{"compound": "BaAgCmTe3", "space_group": "#63", "method": "HSE06", "computed least direct gap [eV]": 1.70, "computed band gap with spin-orbit coupling [eV]": 1.16}
{"compound": "Ag9BS6", "space_group": "#1", "method": "GW (G0W0 from r2SCAN)", "computed least direct gap [eV]": 1.18, "quasiparticle weight at valence top": 0.74, "quasiparticle weight at conduction bottom": 0.77, "computed band gap with spin-orbit coupling [eV]": 1.12, "computed least direct gap with spin-orbit coupling [eV]": 1.17}
{"compound": "NaAlOS", "space_group": "Pmc21", "method": "HSE06", "computed least direct gap [eV]": 5.14, "computed band gap with spin-orbit coupling [eV]": 4.72}
{"compound": "CmP3O9·3H2O", "space_group": "#174", "method": "HSE06", "computed least direct gap [eV]": 7.30, "computed band gap with spin-orbit coupling [eV]": 6.01}
{"compound": "CsPaTeO6", "space_group": "#74", "method": "HSE06", "computed least direct gap [eV]": 4.00, "computed band gap with spin-orbit coupling [eV]": 3.89, "computed least direct gap with spin-orbit coupling [eV]": 3.89}
{"compound": "C17H14ClNO5", "space_group": "#2", "method": "HSE06", "computed least direct gap [eV]": 3.27, "computed band gap with spin-orbit coupling [eV]": 3.21}
{"compound": "K2HoBiS4", "space_group": "#10", "method": "HSE06", "remark": "4f levels left out", "computed least direct gap [eV]": 3.00}
{"compound": "SrSe3", "space_group": "P-421m", "method": "HSE06", "computed least direct gap [eV]": 2.04, "computed band gap with spin-orbit coupling [eV]": 1.94}
{"compound": "Sr3Nd2UAs6", "space_group": "#12", "method": "HSE06", "remark": "4f levels left out", "computed least direct gap [eV]": 1.20, "computed band gap with spin-orbit coupling [eV]": 1.03, "computed least direct gap with spin-orbit coupling [eV]": 1.09}
{"compound": "BaSrVS4", "space_group": "#11", "method": "HSE06", "computed least direct gap [eV]": 1.44}
{"compound": "YFeTeO6", "space_group": "#163", "method": "HSE06", "computed least direct gap [eV]": 3.92, "computed band gap with spin-orbit coupling [eV]": 3.87}
{"compound": "CsBiSeS", "space_group": "#160", "method": "r2SCAN+rVV10", "computed least direct gap [eV]": 1.79, "computed band gap with spin-orbit coupling [eV]": 0.98}
{"compound": "CaSbF5", "space_group": "#15", "method": "HSE06", "computed least direct gap [eV]": 5.83, "computed band gap with spin-orbit coupling [eV]": 5.80, "computed least direct gap with spin-orbit coupling [eV]": 5.80}
{"compound": "Li2Y2PaS6", "space_group": "C2/m", "method": "HSE06", "computed least direct gap [eV]": 1.74}
{"compound": "Rb3Bi2NpS6", "space_group": "#12", "method": "HSE06", "computed least direct gap [eV]": 2.13}
{"compound": "C27H41NO8S", "space_group": "#1", "method": "HSE06", "computed least direct gap [eV]": 4.48, "computed band gap with spin-orbit coupling [eV]": 4.48}
{"compound": "Nd3NiGaSe7", "space_group": "#173", "method": "HSE06", "remark": "4f levels left out", "computed least direct gap [eV]": 2.37}
{"compound": "Ba3SmRu2O9", "space_group": "P63/mmc", "method": "HSE06", "remark": "4f levels left out", "computed least direct gap [eV]": 1.60}
{"compound": "AgHgBrF2", "space_group": "P21/m", "method": "HSE06", "computed least direct gap [eV]": 1.92, "computed band gap with spin-orbit coupling [eV]": 1.71, "computed least direct gap with spin-orbit coupling [eV]": 1.87}
{"compound": "C2H5BrN6PbS", "space_group": "#14", "method": "HSE06", "computed least direct gap [eV]": 4.07, "computed band gap with spin-orbit coupling [eV]": 3.70, "computed least direct gap with spin-orbit coupling [eV]": 3.72}
{"compound": "Rb2Li2TiSe4", "space_group": "#132", "method": "HSE06", "computed least direct gap [eV]": 2.73, "computed band gap with spin-orbit coupling [eV]": 2.69}
{"compound": "RbAgMnBr6", "space_group": "#149", "method": "HSE06", "computed least direct gap [eV]": 0.67}
{"compound": "bixbyite Ho2O3", "method": "r²SCAN", "remark": "4f levels left out", "computed least direct gap [eV]": 4.56, "experimental value": "band gap = 5.3 eV"}
{"compound": "4H-AlN", "method": "HSE06", "computed least direct gap [eV]": 5.57, "computed band gap with spin-orbit coupling [eV]": 5.31, "experimental value": "AlN (4H, P63mc): band gap = 5.9 eV (film, 298 K, approximate value, epitaxial layer on 4H-SiC, reflectance spectra)"}